Simulation summary

one F atom on free-standing graphene with a six-atom hole (one ring) whose 6 rim atoms are replaced by O
functional: HSE06-D3(BJ) on r²SCAN+rVV10 geometries
remark: r2SCAN+rVV10 missed the one such barrier measured; an electronic state is unsure; partly strain, at r2SCAN+rVV10's lattice constant
activation barrier for migration from the landing site through the 2D layer: 2.00 eV
E(TS) − E(sheet) − E(free atom) for passage through the sheet: -0.20 eV
energy relative to ½ F2 at the transition state for passing through: 0.56 eV
penetration TS energy referenced to an adatom on the defect-free sheet: 1.04 eV